DFT (r2SCAN) gives silicon carbide (P6₃mc) (polytype 4H, shear plane (112̄2), shear direction [1̄1̄23], other σ_ij = 0) a length of the most stretched Si–C bond at 17.5% shear strain of 1.938 angstrom, a length of the most stretched Si–C bond at 21% shear strain of 1.954 angstrom, a length of the most stretched Si–C bond at 24.5% shear strain of 1.971 angstrom, a length of the most stretched Si–C bond at 28% shear strain of 1.989 angstrom, a length of the most stretched Si–C bond at 31.5% shear strain of 2.006 angstrom and a length of the most stretched Si–C bond at 33.2% shear strain of 2.009 angstrom.